Calculated properties

Calculations on triclinic TlMoBr6 (space group P-1, #2) with r2SCAN+U+rVV10 yield a mean Bader basin volume (Tl) of 21.2 Å³, a mean Bader basin volume (Mo) of 15.0 Å³ and a mean Bader basin volume (Br) of 32.9 Å³.
Calculations on monoclinic Li(H2Se)(SeH) (space group C2/m, #12) with r2SCAN+rVV10 yield a mean Bader basin volume (Li) of 3.9 Å³, a mean Bader basin volume (H) of 7.8 Å³ and a mean Bader basin volume (Se) of 40.1 Å³.
With r2SCAN+U, we obtain for orthorhombic PbMn2SnO8 (space group Cmmm, #65) a mean Bader basin volume (Pb) of 12.8 Å³, a mean Bader basin volume (Mn) of 7.1 Å³, a mean Bader basin volume (Sn) of 9.6 Å³ and a mean Bader basin volume (O) of 12.1 Å³.
With r2SCAN+rVV10, we obtain for monoclinic C16H16N2 (space group Cc, #9) a mean Bader basin volume (C) of 10.6 Å³, a mean Bader basin volume (H) of 6.6 Å³ and a mean Bader basin volume (N) of 12.5 Å³.